DFT-PBEsol run on a 6-atom Ti cluster on α-cristobalite SiO2(101) with 2.4 OSiMe3 and 2.4 OH per nm², lowest form found, unreacted with the surface (remark: the same calculation in r2SCAN+rVV10 missed its lab check; may include a change of the surface itself; an atom lies within the surface; a much lower form may have been missed; rests on an intact structure that is metastable against reacting with the surface; the flat form may be barely stable, or a saddle; the heaped form may be barely stable, or a saddle; the flat form isn't level) finished: energy per atom relative to the bulk metal = 2.31 eV, per-atom atomisation energy of the adsorbed cluster into gas-phase atoms, leaving the clean slab = 3.52 eV
rev-vdW-DF2 run on 6-atom Mg cluster on bare β-Si₃N₄(0001), minimum-energy configuration found, non-reacted with the surface (remark: the same calculation in r2SCAN+rVV10 missed its lab check; the surface is metastable, as it has a lower form; the flat form isn't level) finished: energy per atom relative to the bulk metal = -1.34 eV, per-atom atomisation energy of the adsorbed cluster into gas-phase atoms, leaving the clean slab = 2.71 eV, E_4 + E_2 − E_N (adsorbed clusters, N the total number of atoms) = -1.47 eV, E_3 + E_3 − E_N (adsorbed clusters, N the total number of atoms) = -1.30 eV